MgBi2TiO6 (R-3), +0.5% biaxial strain in the (0001) plane; DFT (PBEsol); E(ε) − E(0): 0.422 meV atom⁻¹; half-trace of the in-plane stress tensor (compression negative): 1.334 GPa